Within r2SCAN+rVV10, a surface Cu atom (bonded to 9 Cu, and to N of the adsorbate; 0.2 Å above the adsorbate-free surface's top heavy atom) beside intact adsorbed pyridine on clean Cu(111) surface (coverage 1.14 per nm²) is found to have a d_min(Cu–Cu) of 2.54 angstrom, a maximum bond distance r_max(Cu–Cu) of 2.61 angstrom and a substrate–adsorbate bond distance d(Cu–N) of 2.06 angstrom.